According to PBEsol, a Zn-on-Cu substitution (next to 1 Cu and 11 Pd) in Pd8Cu3 intermetallic (space group C2/m) (1 in 9) has an a-axis lattice constant of 8.585 Å, a b-axis lattice constant of 3.772 Å, a unit-cell parameter c of 9.715 Å, a doped-site bond distance d_avg, averaged over the 12 nearest neighbours of 2.696 Å and a volumetric strain based on volume per atom of 0.329 %.

According to LDA, a film with its surfaces parallel to the (100) planes of Rh2AgSn2 intermetallic (about 11 Å thick (on the ordered crystal's own axes), with Pd for the outermost Rh) has a work function φ of 4.9 eV.

At the LDA level, the (110) surface of RhPdZnAl (space group P4mm) (6.4 Å film) (remark: doubtful: it includes the strain energy of another functional's geometry) shows a specific surface energy of 1.9 J/m^2.

According to r2SCAN+rVV10, MgSc5Ni4 intermetallic (space group P4/mmm) has a density of states within about 0.2 eV of the Fermi energy of 0.690 states/eV per atom.

At the HSE06 level, a Pb-on-Sc substitution (site 2 of 4) in yttrium scandium indium nitride (YSc4InN6) (space group Pm) (1 in 16) shows a calculated largest spacing between adjacent energy levels near the Fermi level of 1.228 eV and a calculated E_gap (HOMO-LUMO) of 0.000 eV.

At the r2SCAN+SOC level, a (010)-oriented surface of Mg4La2IrRh intermetallic (space group Amm2) (6.2 Å film) shows a work function φ of 3.3 eV.

At the HSE12+SOC level, a (010)-oriented surface of SrInClBr2 (space group P2_1/m) (14.1 Å film) shows a calculated minimum direct band gap of 4.280 eV.

According to PBEsol, a Ga-on-Hg substitution (site 1 of 4) in cadmium mercury zinc telluride (CdHg4Zn3Te8) (space group Cm) (1 in 12) has a calculated E_gap (HOMO-LUMO) of 0.000 eV.

At the r²SCAN level, Fe2CoNi2 intermetallic (space group R-3m) shows a net magnetization of 1.8 μB per atom.

According to PBEsol, the (100) surface of UBN (space group Cmcm) (7.1 Å film) has a work function φ of 3.3 eV.

At the HSE06 level, As substituting for Se (site 1 of 2) in Zn2SeTe (space group P1) (1 in 8) shows a calculated largest spacing between adjacent energy levels near the Fermi level of 1.947 eV and a calculated E_gap (HOMO-LUMO) of 0.000 eV. In experiments on undoped ZnSe0.5Te0.5 (alloy, F-43m), the band gap is 2.3 eV.

At the r²SCAN level, a vanadium-on-Mo substitution (site 2 of 4) in TiMo7 intermetallic (space group P4/mmm) (1 in 28) shows a density of states within about 0.4 eV of the Fermi energy of 0.543 states/eV per atom.